Simulation summary

Task: estimate the DFT-r2SCAN result for a Fe-for-Ta substitution in Ta5N6 [#193] (the lowest of the inequivalent sites) (remark: not checked against measurements; the ideal crystal is unstable in this method).
Answer: solution energy (against bulk Fe and bulk Ta) 1.15 eV

Task: estimate the rev-vdW-DF2 result for the band of the O-H stretch of weakly hydrogen-bonded OH bonded to Si (the higher in wavenumber of 2 such; one mode per cell) at the reacting site after the step O-H* + RuCpEt(CO)2 → O-Ru(C5H5)(CO)2* + C2H6 on α-cristobalite SiO2(101) surface with 4.9 single silanol groups per nm² (1.6 nm² cell) (remark: not checked against measurements; the product may have lower forms).
Answer: infrared intensity (per cell, field normal to the surface) 52 km/mol